- amorphous HfO2 with 6.7 OH per 100 Å² of surface, HfCl4 adsorbed on a full inhibitor layer of butyltrihydroxysilane (bound by Si(nBu)(OH)3 + OH* → SiC4H11O3* + H2O; 4.2 per nm²), 1.19 nm² cell: transition-state theory on r²SCAN+rVV10 (remark: not checked against measurements; one patch of a glass that a learned potential made; the reference layer relaxed to a lower form; with estimated vibrations) activation energy of non-dissociative desorption at 250 °C (Arrhenius) 0.46 eV, log10 of the attempt frequency for molecular desorption in s⁻¹ at 250 °C 16.5, log10 of the molecular desorption rate constant in s⁻¹ at 150 °C 11.0, log10 of the molecular desorption rate constant in s⁻¹ at 250 °C 12.1, log10 of the molecular desorption rate constant in s⁻¹ at 350 °C 12.8
- W (110), bare, (tert-butyl)(dimethylamino)dimethylsilane adsorbed, 1.13 nm² cell: transition-state theory on optB88-vdW//r²SCAN+rVV10 (remark: not checked against measurements) activation energy of non-dissociative desorption at 250 °C (Arrhenius) 0.94 eV, log10 of the molecular desorption rate constant in s⁻¹ at 150 °C 8.7, log10 of the molecular desorption rate constant in s⁻¹ at 250 °C 10.9, log10 of the molecular desorption rate constant in s⁻¹ at 350 °C 12.3
- amorphous SiO2 with 4.1 OH per nm², MoO2Cl2 adsorbed on a full inhibitor layer of (dimethylamino)dimethyl(3,3,3-trifluoropropyl)silane (bound by SiMe2(C2H4CF3)(NMe2) + H* → SiC5H10F3* + C2H7N; 2.1 per nm²), less one molecule per cell,, 1.45 nm² cell, gas at 10 Pa: transition-state theory on ωB97M-V//r²SCAN+rVV10 (remark: not checked against measurements; one patch of a glass that a learned potential made; the slab has a lower form; with estimated vibrations) log10 θ_eq of the intact molecule at 400 °C, neglecting reactions -8.8
- bare TiN(100), MoCl5 adsorbed on a full inhibitor layer of benzenethiol (bound by PhSH → C6H5S* + ½ H2; 2.8 per nm²), 1.78 nm² cell: transition-state theory on r²SCAN+rVV10 (remark: not checked against measurements; with estimated vibrations) activation energy of non-dissociative desorption at 400 °C (Arrhenius) 3.05 eV, log10 of the attempt frequency for molecular desorption in s⁻¹ at 400 °C 19.3, log10 of the molecular desorption rate constant in s⁻¹ at 250 °C -10.1, log10 of the molecular desorption rate constant in s⁻¹ at 400 °C -3.6, log10 of the molecular desorption rate constant in s⁻¹ at 550 °C 0.6
- bare Ru(0001), reaction Hf(NMe2)4 → C8H23HfN4* + H* (by C-H scission; Hf(NMe2)4 = tetrakis(dimethylamido)hafnium) at a full inhibitor layer of octylphosphonic acid (bound by OctPO3H2 → PC8H18O3* + ½ H2; 5.7 per nm²), less one molecule per cell,, 1.57 nm² cell: optB88-vdW//r²SCAN+rVV10 (remark: not checked against measurements; from a constrained structure, not a true saddle; the reference layer relaxed to a lower form) E_TS relative to the separated reactants 5.89 eV, E_a from the adsorbed state 6.91 eV, change in transition-state energy on inhibition, inhibited minus uninhibited, most favourable site on each surface 8.62 eV
- Cu (111), bare, reaction Hf(OiPr)4 → C12H27HfO4* + H* (by C-H scission; Hf(OiPr)4 = tetraisopropoxohafnium) at a full inhibitor layer of acetic acid (bound by AcOH → C2H3O2* + ½ H2; 6.7 per nm²), less one molecule per cell,, 1.48 nm² cell, gas at 10 Pa: transition-state theory on optB88-vdW//r²SCAN+rVV10 (remark: not checked against measurements; assumes that the H is carried off; the inhibitors move aside, over an unknown barrier; with estimated vibrations) log10(r_net / s⁻¹) per site at 150 °C, competing reactions neglected 0.6, log10(r_net / s⁻¹) per site at 250 °C, competing reactions neglected -0.2, log10(r_net / s⁻¹) per site at 350 °C, competing reactions neglected -0.7
- bare Mo(110), MoO2Cl2 adsorbed on a full inhibitor layer of (dimethylamino)dimethyl(3,3,3-trifluoropropyl)silane (bound by SiMe2(C2H4CF3)(NMe2) → SiC7H15NF3* + ½ H2; 2.0 per nm²), 1.54 nm² cell, gas at 10 Pa: transition-state theory on rev-vdW-DF2//r²SCAN+rVV10 (remark: not checked against measurements; the adsorbed precursor is ionized, so this holds only at about one per cell; with estimated vibrations) log10 θ_eq of the intact molecule at 400 °C, neglecting reactions -8.0
- H-terminated Si0.5Ge0.5(100)-(2×1) (one H per dimer atom), reaction MoOCl4 → MoCl4* + O*, 1.22 nm² cell: r²SCAN+rVV10 (remark: one random arrangement of the alloy; other bonds change too) d_TS(O–Si) of the bond formed in the reaction 1.77 angstrom, d_TS(Si–Ge) of the bond cleaved in the reaction 2.81 angstrom, lower bound on the saddle-point imaginary frequency 135 cm⁻¹, ΔZPE‡ relative to the separated reactants -0.02 eV